thermal ALD of CoSi2 on Si-terminated CoSi2(111) from Co(EtCp)2, then SiH3N(CH3)2 (doses: 10 Pa for 2 s then 100 Pa for 10 s, with 5 s purges) was studied in a mean-field microkinetic model on optB88-vdW//rev-vdW-DF2 (worse than guessing on published processes) (remark: this model missed its lab check; growth from the precursor alone may be false; the model has no sink for the precursor's carbon, so any that stays limits growth; unlimited, CVD-like growth from an endless supply of gas, with solid C favoured; the precursor alone deposits more if its residues can form a compound), where its net GPC (Co, 400 °C) equals 0.61 atoms/nm² and its net GPC (Si, 400 °C) equals 1.2 atoms/nm².